LaLuN2 in P4/mmm by optB88-vdW (remark: doubtful: it includes the strain energy of another functional's geometry) → alloy formation enthalpy from the Fm-3m parent compounds LuN and LaN 201.2 meV/atom